Within LAK, N on O's site in a stack of monoclinic HfO2(010) between TiN(001) electrodes with 7.5 more O per nm² (10.0 Å from the electrode's outer plane at interface 1, in the monoclinic HfO2, at a site bonded to 3 Hf, 9.4×10¹³ per cm²) (remark: one site in one model; not checked against measurements) is found to have a formation energy at the Fermi energy of the electrode, using N2 and O2 molecules as chemical potential references of 4.44 eV.